First-principles data

compound; space group; system; theory; remark; result
hexagonal Sc3Zr2Bi3; P63/mcm, No. 193; (0001) facet; the study of adsorption in HSE06 (starting from r2SCAN+rVV10's structures); -; CH3 adsorption energy (HSE06) -0.19 eV
tetragonal Ni3CuZn4; I4/mmm, No. 139; (101) facet; the study of adsorption in HSE06 (starting from r2SCAN's structures); on one of two sides that nearly tie; "CH3 adsorption energy (HSE06) 0.82 eV; ΔE_ads(H) − ΔE_ads(CH3) (HSE06) -1.46 eV"